DFT results

1. WZrTiSe6 (Cm): rev-vdW-DF2 near-Fermi-level density of states (DOS, window half-width ≈ 0.2 eV) 0.530 states/eV per atom
2. layered perovskite dirubidium manganese tetrafluoride: r2SCAN density ρ 4.053 g/cm^3, mean nearest-neighbor separation 2.303 Å, unit-cell parameter a 4.228 Å, c 13.84 Å, mean distance between the rubidium site and the 9 closest atoms 2.940 Å; vs expt.: density = 3.95 g/cm³ (K2NiF4 type, 293 K, pycnometry), a = 4.23 Å (K2NiF4 type, single crystal, 300 K, X-ray diffraction)
3. PbAg$_2$GeO$_4$ (I222): LDA+U calculated E$_{gap}$ 0.64 eV
4. IrCo$_5$Ni (Cmmm): MACE-MPA-0 (machine-learned potential) heat of formation 0.03 eV per atom
5. SrGa$_2$As$_2$ (P6$_3$/mmc): r2SCAN+D3(BJ) (remark: doubtful: it includes the strain energy of another functional's geometry) heat of formation -0.78 eV per atom
6. μ-Nb$_6$Co$_7$ (R$\bar{3}$m): PBEsol calculated E$_{gap}$ 0.00 eV
7. Ag2NiGeSe4 (I-4), spins alternating (001) planes: LDA magnetization M 0.00 Bohr magnetons per atom
8. InAl4PAs4 (R3m): r2SCAN hole effective mass (harmonic mean over directions) 0.292 m_0
9. HfFeBC (P4/nmm), +3% equibiaxial strain in (001): r2SCAN (remark: not the ground state) near-Fermi-level density of states (DOS, window half-width ≈ 0.2 eV) 0.408 states/eV per atom, spin polarization around the Fermi energy -19.80 %, largest atomic spin magnetic moment 1.948 Bohr magnetons
10. MgIrAgIn (P-42m): MS-PBEl near-Fermi-level density of states (DOS, window half-width ≈ 0.4 eV) 0.349 states/eV per atom
11. Ag$_3$SO$_3$F$_3$ (R3): r2SCAN mean atomic volume 16.5 Å³ per atom
12. V$_3$Mo$_4$ (I4/mmm): LAK near-Fermi-level density of states (DOS, window half-width ≈ 0.2 eV) 0.606 states/eV per atom
13. CBr$_4$N$_2$S$_3$ (Pna2$_1$), external pressure of 2 GPa: r2SCAN+D3(BJ) (remark: doubtful) hole effective mass (harmonic mean over directions) 2.292 m_0
14. RbNaMoF$_6$ (P312): LDA calculated E$_{gap}$ 0.00 eV
15. Zr$_3$HfO$_8$ (Pmm2), [100]–[010] shear strain: +1.5%: PBEsol lowest optical phonon frequency at Γ (imaginary shown as negative) 86.05 cm^-1, mean high-frequency relative permittivity 5.482, polarization-averaged long-wavelength refractive index 2.341
16. Sr2Bi2O2Se3 (C2/m), -1.5% biaxial strain in the (001) plane: r2SCAN hole effective mass (harmonic mean over directions) 0.422 m_0, total energy per atom referenced to zero strain 3.713 meV per atom, average in-plane normal stress (+ tensile, − compressive) -1.540 GPa
17. Na$_2$MgSnS$_4$ (I$\bar{4}$2m): PET-MAD-S 1.6+D3(BJ) (machine-learned potential) Hill-averaged shear modulus G$_H$ 15.56 GPa, Young's modulus (Voigt–Reuss–Hill average) 40.73 GPa, C$_{11}$ 50.72 GPa, C$_{12}$ 29.90 GPa, C$_{13}$ 11.72 GPa, C$_{33}$ 121.7 GPa
18. Al$_3$BiTe$_2$ (I4/mmm): MACE-MPA-0 (machine-learned potential) mean atomic volume 25.6 Å³ per atom
19. Hf$_2$TaSe$_4$Te$_2$ (C2/m): HSE06+D3(BJ) near-Fermi-level density of states (DOS, window half-width ≈ 0.2 eV) 0.223 states/eV per atom
20. thortveitite-type Sc2Ge2O7 (C2/m), at 12 GPa: LDA mean atomic volume 11.1 Å³ per atom
21. Mg$_2$Cd$_3$Te$_5$ (I$\bar{4}$m2): HSE06 mean atomic volume 34.7 Å³ per atom
22. TiMnTe$_4$ (P$\bar{3}$m1), -1.5% equibiaxial strain in (0001): rev-vdW-DF2 mean atomic volume 25.4 Å³ per atom
23. LaZnGa (C2/m): PET-OMat-S (machine-learned potential) mean atomic volume 22.9 Å³ per atom
24. FePdS$_2$ (P$\bar{6}$m2), -3% [0001] uniaxial strain, lateral dimensions fixed: OFR2 calculated E$_{gap}$ 0.00 eV